DFT results

Li3N4NaNbSc in Pm by DFT-PBEsol => mean bond length at the Li site for 7-fold coordination 2.412 angstrom, mean bond length at the Na site for 7-fold coordination 2.484 angstrom